We ran hybrid DFT (HSE06) on O-site N in rutile HfO2 (site fraction 1/16) and found that its calculated gap between filled and empty levels is 2.675 eV, its net spin moment of the cell is 1 μB and its largest spin moment on one atom is 0.545 μB.